First-principles data

Experiment gives undoped SiC (4H, P63mc) a band gap of 3.25 eV (indirect). Within GFN1-xTB (tight binding), the As_C defect (site 2 of 2) in 4H-SiC (P6_3mc) (2.78% As) is found to have a computed widest gap near the Fermi level of 2.260 eV and a computed gap between filled and empty levels of 0.000 eV.

FeIr3Zn2 (Cmmm) was studied in PBEsol, where its lattice constant a equals 4.215 Å, its lattice constant b equals 12.65 Å, its lattice constant c equals 5.969 Å, its density equals 15.93 g/cm³, its mean distance to the nearest neighbour equals 2.565 Å and its shortest distance between two atoms equals 2.552 Å.

TlNO2(10-10) (P3_121) (11.1 Å film) was studied in HSE06, where its surface energy equals 0.1 J/m2.

The Ga_Al (q = 0) defect (site 3 of 3) in ordered In0.125Ga0.375Al0.5As (C2) (32-atom cell) was studied in CAM-B3LYP, where its computed widest gap near the Fermi level equals 4.095 eV and its computed gap between filled and empty levels equals 4.095 eV.

The Ru_S defect (site 8 of 8) in AsS2 (P2_1) (1 in 16) was studied in HSE06, where its computed widest gap near the Fermi level equals 0.354 eV, its computed gap between filled and empty levels equals 0.312 eV, its net spin moment of the cell equals 1.992 μB and its largest spin moment on one atom equals 0.790 μB.

Within revTPSS, Be3ZnCd2Se3Te3(10-10) (P31m) (12.2 Å film) (remark: doubtful: it includes the strain energy of another functional's geometry) is found to have a surface energy of 0.3 J/m2.

A neutral Ba vacancy in Ba2Ag4SnGe3 (P-4m2) (30-atom cell, from the pure elements) was studied in SevenNet-l3i5 (machine-learned potential), where its defect formation energy equals 3.1 eV.

Within PBEsol, a thin film exposing the (110) face of LaAgCu (about 8 Å thick (on the ordered crystal's own axes), with Lu for the outermost La) is found to have a computed band gap of 0.0 eV.

La2PdAs(110) (Cmcm) (8.1 Å film) was studied in r2SCAN, where its density of states within about 0.2 eV of the Fermi level equals 0.739 states/eV per atom.

Within TASK, the Sc_Ca defect in Sr3Ca3SnS8 (R-3m) (1 in 6) is found to have a computed widest gap near the Fermi level of 1.627 eV and a computed gap between filled and empty levels of 0.000 eV.

The W_Sc defect (8-fold site) in Sc3CoCu2 (Cmmm) (16.7% W) was studied in PBEsol, where its density of states within about 0.4 eV of the Fermi level equals 0.819 states/eV per atom, its net spin moment of the cell equals 0.000 μB and its largest spin moment on one atom equals 0.000 μB.

A neutral Ti vacancy (site 1 of 2) in BaTi4S8 (R-3m) (26-atom cell, from the pure elements) was studied in MACE-MPA-0 (machine-learned potential), where its defect formation energy equals 5.4 eV.

Hf4MoPd(110) (P4/mmm) (4.7 Å film) was studied in optB88-vdW, where its work function equals 4.3 eV.

CoPdPt2Cu10 (Pm) was studied in BLYP (remark: doubtful: it includes the strain energy of another functional's geometry), where its energy of mixing from CoPtCu5 and PdPtCu5 in the R3m structure equals 4.415 meV/atom.

Within r2SCAN, AuAlS2(10-10) (R-3m) (10.2 Å film) (remark: doubtful: the gap is so narrow that the bands may be crossed or inverted) is found to have a computed band gap of 0.1 eV.

ordered Pb2SnSe1.5Te1.5 (P1) was studied in r2SCAN, where its lattice constant a equals 4.457 Å, its lattice constant b equals 7.829 Å and its lattice constant c equals 11.84 Å.

The Si_Ge (q = 0) defect (site 14 of 15) in ordered Ge0.9375Si0.0625 (Cm) (64-atom cell, Ge-rich) was studied in SOGGA11 (remark: doubtful: it includes the strain energy of another functional's geometry), where its defect formation energy equals -0.2 eV.

Within MS-B86bl, the H_i (q = 0) defect in Ba2TiNbO6 (Fm-3m) (30-atom cell) is found to have a density of states within about 0.4 eV of the Fermi level of 0.252 states/eV per atom.

Within r2SCAN, the P_S defect (site 3 of 7) in Cd4HgZn2S7 (Cm) (1 in 21) is found to have a lattice constant a of 13.46 Å, a lattice constant b of 4.038 Å, a lattice constant c of 12.22 Å, a mean distance from the doped site to its 4 nearest neighbours of 2.412 Å and a change in volume per atom of -0.038 %.

The Zn_Mg (q = 0) defect in ordered Mg0.25Zn0.75Se0.25Te0.75 (Pmm2) (32-atom cell) was studied in PBEsol0, where its computed widest gap near the Fermi level equals 2.629 eV and its computed gap between filled and empty levels equals 2.629 eV.

Within EAM (force field), Pt4Cu3Al(100) (C2/m) (5.9 Å film) is found to have a surface energy of 2.3 J/m2.

Te substituting for Se (6-fold site) in Y4Se3O2 (C2/m) (1 in 9) was studied in r2SCAN, where its lattice constant a equals 12.79 Å, its lattice constant b equals 3.882 Å, its lattice constant c equals 8.721 Å, its mean distance from the doped site to its 6 nearest neighbours equals 2.981 Å and its change in volume per atom equals 1.804 %.

A neutral Ag-on-In antisite in Y3PtAuAgIn3 (P3) (27-atom cell) was studied in PBEsol (remark: doubtful), where its density of states within about 0.4 eV of the Fermi level equals 0.478 states/eV per atom.

Within SCAN+rVV10, Cl substituting for O in AgNCO (P21/m) (1 in 8) (remark: doubtful: it includes the strain energy of another functional's geometry) is found to have a substitution energy of 0.3 eV.